DFT results

TaS2 (P42/mnm)
functional: MACE-MPA-0 (machine-learned potential)
remark: doubtful: it includes the strain energy of another functional's geometry
energy of formation: -0.88 eV/atom
experiment: TaS2 (phase not stated): formation enthalpy -1.223 eV/atom (298.15 K)

Mg2VO3 (Immm), +2% uniaxial strain along [010]
functional: HSE06
computed band gap: 3.18 eV

cubic V-Ru compound VRu$_{3}$ (Pm$\bar{3}$m)
functional: WC
energy of formation: -0.08 eV/atom

InSbP2O8 (C2/m)
functional: PBEsol
remark: doubtful
hole mass (harmonic mean over directions): 4.519 m_e